Simulation summary

Sc2GaAlO6 (No. 8) was studied in GLLB-SC (remark: doubtful), where its orientationally averaged effective hole mass (harmonic average) equals 2.507 m0.
Within GFN1-xTB (tight binding), 10H-silicon carbide (No. 156) (+2% [1-100] uniaxial strain) is found to have a strain energy of 4.870 meV/atom and a uniaxial stress σ (positive in tension) of 6.900 GPa.
AuCu3-type ScIn3 (Pm-3m) was studied in GGA-PBEsol, where its a equals 4.450 Å, its D_calc equals 7.336 g/cc, its mean nearest-neighbor separation equals 3.147 Å, its min. In–1NN distance equals 3.147 Å and its largest In–ligand distance in the first coordination shell equals 3.147 Å. When it is measured, a = 4.477 Å (Cu3Au type).
MgIn2HfO6 (No. 164) (uniaxially strained by +2.25% along [11-20], zero transverse strain) was studied in HSE06@PBE, where its calculated direct band gap equals 2.904 eV.
KAgBr2 (No. 164) (at 3 gigapascals) was studied in r²SCAN, where its volumetric change equals -8.422 %.
AlTaO4 (P-4m2) was studied in GGA-PBE, where its D_calc equals 7.492 g/cc, its mean nearest-neighbor separation equals 1.913 Å, its a equals 3.405 Å, its lattice constant c equals 5.199 Å and its mean distance between the aluminum site and the 4 closest atoms equals 1.915 Å. When AlTaO4 (alumotantite, Pbcn) is measured, the density is 7.47 g/cm³.
Within BLYP, KPtS6I (No. 149) (remark: doubtful: it includes the strain energy of another functional's geometry) is found to have a formation enthalpy of 0.11 eV/atom.
Within PBE+D4, Cs2CaH2Cl2 (No. 123) (lattice fixed to that of Rb2CaH2Cl2) (remark: doubtful) is found to have an orientationally averaged effective hole mass (harmonic average) of 3.546 m0.
CuAuO2 (No. 166) was studied in GGA-PBE, where its density of states within about 0.2 eV of the Fermi energy equals 0.477 states/eV per atom and its average electron speed at the Fermi level equals 3.346 10⁵ m/s.
Within PBE+D3(BJ), Sb4S3Te3 (C2/m) (-2.4% uniaxial strain along [001]) is found to have an a of 20.34 Å, a lattice constant b of 4.095 Å, a lattice constant c of 6.740 Å, a D_calc of 5.737 g/cc, a mean nearest-neighbor separation of 2.760 Å and a min. S–1NN distance of 2.579 Å.
Within GGA-PBE, Pb2TiMoO6 (Fm-3m) (remark: doubtful) is found to have a net magnetic moment μ of 0.07 μB/atom.
Within PW91, Ge2SiC (No. 25) (at 2.5 gigapascals) is found to have a density of states within about 0.4 eV of the Fermi energy of 0.136 states/eV per atom.